Computed values

TS(MoO$_2$I$_2$ + Si$_2$Cl$_6$ → MoO$_2$(SiCl$_3$)I + SiCl$_3$I, gas-phase silylation), on the singlet potential energy surface; ωB97X-D3(BJ); length of the Mo-I bond being cleaved 2.80 angstrom; MBO of the breaking Mo–I bond 0.71; interatomic distance of the Si–Si bond undergoing cleavage 2.64 angstrom; MBO of the breaking Si–Si bond 0.54; length of the developing molybdenum–silicon bond 2.84 angstrom; BO_Mayer(Mo–Si) of the forming bond 0.34
the transition state of the gas-phase protolysis MoI4 + HCl → MoClI3 + HI, triplet path; ωB97X-D3(BJ); length of the Mo-I bond being cleaved 2.77 angstrom; MBO of the breaking Mo–I bond 0.76; length of the H-Cl bond being cleaved 1.46 angstrom; MBO of the breaking H–Cl bond 0.57; length of the developing molybdenum–chlorine bond 2.42 angstrom; BO_Mayer(Mo–Cl) of the forming bond 0.67